According to MACE-MPA-0 (machine-learned potential), the Ti-Mo compound TiMo2 (space group Fmmm, #69) (+0.5% biaxial strain in the (010) plane) has a cell volume per atom of 15.9 Å³ per atom.
At the LDA level, La2ScAlO6 (space group P4/mmm) (at 1.5 GPa) shows a cell volume per atom of 11.6 Å³ per atom.
At the revPBE level, ordered Ta0.5Nb0.5N (space group Imm2, #44) shows a theoretical minimum direct band gap of 0.638 eV.
According to PBE+U, strontium yttrium iron oxide (SrYFe2O5) (space group I4/mmm, #139) has a maximum local spin moment of 4.130 μB.